1. ZrSSe, ultrathin sheet, in-plane εxx = εyy = +1.5%: DFT (PBEsol) (remark: doubtful) electron affinity 5.12 eV
2. YInS2Cl2, ultrathin sheet: RPBE (remark: doubtful) electron affinity 4.05 eV
3. Ga4Te2SeS, ultrathin sheet, uniaxially strained by -1% along a shortest lattice vector: DFT-LDA electron affinity 4.00 eV
4. CuInTe2, sheet: SCAN electron affinity 3.86 eV
5. ordered GaSe0.5S0.5, ultrathin sheet: r2SCAN+D3(BJ) (remark: doubtful) electron affinity 3.72 eV
6. tungsten(IV) selenide (WSe2), ultrathin sheet: HSE06 hybrid DFT electron affinity 3.46 eV
7. germanium monophosphide (GeP), ultrathin sheet: DFT-LDA electron affinity 4.21 eV
8. Bi5SbSeTe8, sheet, -2% biaxial strain in its plane: MS2 electron affinity 4.17 eV
9. GaSe, sheet, -1.2% biaxial strain in its plane: HSE06@PBE electron affinity 3.15 eV
10. indium trichloride (InCl3), ultrathin sheet: DFT (PBE) electron affinity 4.44 eV
11. BiSbSe3, sheet: DFT (PBE) electron affinity 5.08 eV
12. SnSb2Te4, ultrathin sheet, in-plane εxx = εyy = +3%: revPBE+D3 electron affinity 4.37 eV
13. Ge2SiP3, ultrathin sheet, in-plane εxx = εyy = +1.5%: HSE06@PBE electron affinity 3.81 eV
14. FeGaO2I2, ultrathin sheet: rSCAN (remark: doubtful) electron affinity 5.07 eV
15. magnesium diiodide (MgI2), ultrathin sheet: DFT (PBEsol) electron affinity 2.77 eV
16. copper indium selenide (CuInSe2), ultrathin sheet, with the lattice vectors of CuInTe2: SCAN electron affinity 4.49 eV